| Compound | Symmetry | Case | Functional | Remark | Result | expt. |
|---|---|---|---|---|---|---|
| In2CuCa | Cmcm | (0 1 0) facet, 16.0 Å thick | DFT (LDA) | - | near-Fermi-level density of states (DOS, window half-width ≈ 0.2 eV) 0.339 states/eV per atom | - |
| AuPd2Pt9 | P4/mmm | Pd(Pt) (q = 0) (site 2 of 4), pure-element reservoirs, 24-atom supercell | DFT (LDA) | doubtful: it includes the strain energy of another functional's geometry | defect formation energy -0.02 eV | - |
| CrMgF6 | P312 | F(i) (q = 0), supercell of 24 atoms | DFT (r2SCAN) | - | largest atomic shift in the host crystal 0.535 angstrom | - |
| Ca2SnO4 | Pbam | Sc substituting for Sn, 1 in 4 | DD-RSH-CAM | - | computed widest gap in the density of states around EF 3.689 eV; computed occupied-unoccupied gap 1.991 eV; total magnetization of the cell 1 Bohr magnetons; maximum spin magnetic moment on a single atom 0.464 Bohr magnetons | undoped Ca2SnO4 (Pbam): band gap 5.05 eV |
| CuAg8 | P-1 | (0 0 1) facet, 12.2 Å thick | EAM (force field) | - | surface energy per unit area 1.05 J/m^2 | - |
| HfSn2SiO6 | R3 | sheet, 4 layers thick | DFT (LDA) | doubtful | E_vac − E_CBM 2.67 eV | - |
| Zr2TaRh | P4/mmm | neutral Rh-on-Zr antisite, 32-atom cell | DFT-PBEsol | - | near-Fermi-level density of states (DOS, window half-width ≈ 0.4 eV) 0.854 states/eV per atom | - |
| RhSb3Se8 | R-3m | - | rMS-RPBEl | - | computed E_gap 0.00 eV | - |